Formula & Symmetry & Theory & Result \\
\hline
Rb2CaPaSe4 & P2/m & r2SCAN+rVV10 & me* 6.70 m₀ \\
Co13Ni3 & Amm2 & r²SCAN & formation energy 0.01 eV per atom \\
triclinic CsSrTiBr6 & P1 & r2SCAN+U+rVV10 & μ_0M_s 0.039 T \\
monoclinic NiPd2Pt3 & C2/c & r²SCAN & product of resistivity and electron mean free path along the least favourable axis 12.6 ×10⁻¹⁶ Ω m²; current spin polarization 12 % \\